Calculated properties

We ran BEEF-vdW on MoY₆Sb₂ (101̄0) (space group P6̄2m) (t_film = 14.0 Å) and found that its density of states within about 0.2 eV of the Fermi energy is 0.859 states/eV per atom.
When a (110) film of MgSc3Ir2 (about 9 Å thick (on the ordered crystal's own axes), with Pt for the outermost Ir) is calculated with GGA-PBEsol (remark: doubtful), the density of states within about 0.2 eV of the Fermi energy is 0.707 states/eV per atom.
When Ir5Pt (space group Cmmm) is calculated with MS0, the density of states within about 0.2 eV of the Fermi energy is 0.961 states/eV per atom.
We ran r2SCAN+D3(BJ) on AgOF (0 1 0) (space group C2/m) (t_film = 7.2 Å) (remark: doubtful: the cell's symmetry or starting geometry may have kept it from a lower structure) and found that its density of states within about 0.2 eV of the Fermi energy is 0.697 states/eV per atom.
We ran GGA-PBEsol on Sn₂Ge₃C (space group P3m1) and found that its density of states within about 0.2 eV of the Fermi energy is 0.133 states/eV per atom, its Voigt–Reuss–Hill shear modulus is 37.78 GPa, its Hill-averaged Young's modulus is 96.18 GPa, its stiffness matrix element C11 is 119.8 GPa, its stiffness matrix element C12 is 47.18 GPa and its stiffness matrix element C13 is 36.88 GPa.
We ran GGA-PBEsol on NiLa₅Te₂ (0 1 0) (space group Pbam) (t_film = 18.8 Å) and found that its density of states within about 0.2 eV of the Fermi energy is 1.339 states/eV per atom.
We ran MS1 on a (0001) film of Sc3Rh2 (about 11 Å thick, with Lu for the outermost Sc) and found that its density of states within about 0.2 eV of the Fermi energy is 0.720 states/eV per atom.
We ran HSE on SnGaAg₂Sr (space group Imm2) and found that its density of states within about 0.2 eV of the Fermi energy is 0.408 states/eV per atom.